Compound & Symmetry & Method & Field gradient Vzz at Sb [10²¹ V/m²] & Asymmetry η of the gradient at Sb & Frequency of ¹²¹Sb's highest NQR line [MHz] \\
\hline
Sc₅Sb₄Se & Immm, No. 71 & r2SCAN+rVV10 & 0.61 & 0.48 & 2.30 \\
Sc₄SbS₃ & P6₃/mmc, No. 194 & r2SCAN+rVV10 & -4.00 & 0.00 & 15.7 \\